DFT results

Calculations on the (001) surface of Sr2HfO4 (Pbca) with r²SCAN yield an E_surf of 0.82 J m⁻².

With r²SCAN, we obtain for the (10-11) face of trigonal GeOs3Ti2 (P-3m1, No. 164) an E_surf of 3.02 J m⁻².

With r²SCAN, we obtain for the (111) surface of SnGe4Si3 (P-43m) (remark: may be polar) an E_surf of 1.24 J m⁻².

With r²SCAN, we obtain for the (11-20) face of rhombohedral Re3WZr2 (R-3m, No. 166) an E_surf of 3.05 J m⁻².

Calculations on the (310) face of cubic TaO (tantalum monoxide) (Pm-3m, No. 221) with PBEsol yield an E_surf of 2.16 J m⁻².

Calculations on the (11-1) face of monoclinic K2S5Sn2 (C2/c, No. 15) with r²SCAN yield an E_surf of 0.19 J m⁻².

Calculations on the (110) face of cubic Cs3F6Gd (Ia-3, No. 206) with r²SCAN+rVV10 yield an E_surf of 0.31 J m⁻².

Calculations on the (101) face of tetragonal Cr2O6Rh (P42/mnm, No. 136) with r²SCAN yield an E_surf of 1.16 J m⁻².